Calculated properties

## BN (space group F-43m), C on N's site next to interstitial H, charge 0, Cs symmetry, local vibrational mode: the 2nd highest of 2, a bend or wag of H across its bond to C
r²SCAN results
share of the mode's kinetic energy (on the defect's H): 0.81
share of the mode's kinetic energy (on a B 1.40 Å from the defect's H, the higher in share of 2 such): 0.07
share of the mode's kinetic energy (on a B 1.40 Å from the defect's H, the lower in share of 2 such): 0.07
share of the mode's kinetic energy (on the defect's C): 0.04
angle of the motion from a ⟨110⟩ direction (for the defect's H): 0 degrees